Computed values

Crystal	Case	Method	Alloy formation energy referenced to the corresponding WMoSe3Te and WMoSe3S sheets [meV/atom]
Mo2W2Se6TeS	ultrathin sheet	DFT-PBEsol	-2.821